formula; case; theory; remark; result
diffusion of the pair of substitutional P and a vacancy on Al sites along the Σ5 (310)[001] symmetric tilt grain boundary in CsCl-type IrAl; -; r2SCAN meta-GGA; not checked against measurements; segregation energy from the same defect in bulk IrAl (negative if bound) -1.71 eV
hydroxylated m-HfO2(001) at a bridging OH coverage of 7.6 nm⁻²; "surface Hf atom (bonded to 6 O, and to S of the adsorbate; 1.1 Å below the adsorbate-free surface's top heavy atom) beside intact adsorbed EtSH, at a coverage of 0.95/nm²"; r2SCAN ΔSCF on r2SCAN+rVV10 geometries; "its lab check passed, but had no case like this; less sure for a transition metal in a compound"; "core-level Hf 4f7/2 binding-energy shift (relative to the substrate's own line) -0.06 eV; initial-state part of the Hf 4f7/2 shift (relative to the substrate's own line) -0.18 eV; final-state (screening) part of the Hf 4f7/2 shift (relative to the substrate's own line) 0.12 eV"
antipolar orthorhombic (Pbca) ZrO2 with Mg on 6.25% of the cation sites and Ta on 12.5% of the cation sites; stress-free, one quasi-random Zr26Ta4Mg2O64 cell; HSE06 on r2SCAN+rVV10 geometries; not checked against measurements; energy relative to the polar Pca21 phase -0.4 meV per formula unit
H2S-covered zinc-blende ZnS(110) (one molecule per topmost Zn, degree of dissociation into SH and H equal to 1/3); "band of the free S-H stretch of hydrogen-bonded SH2 bonded to Zn (mixed with the S-H stretch of SH bonded to Zn; one mode per cell), 1.2 nm² surface cell"; rev-vdW-DF2; -; mean length of the stretching bonds 1.360 Å